First-principles data

| Crystal | Symmetry | Functional | Density of states N(E) averaged over approximately EF ± 0.4 eV [states/eV per atom] | Highest zone-center phonon frequency of the computed cell [cm⁻¹] |
|---|---|---|---|---|
| BaSrMg4Au2Ag2 | Amm2 | hybrid DFT (HSE06) | 0.464 | 251.8 |